[DFT (PBEsol)] trigonal TiV3In2B2 (P3m1, trigonal): N(E) within ~0.2 eV of EF = 0.479 states/eV per atom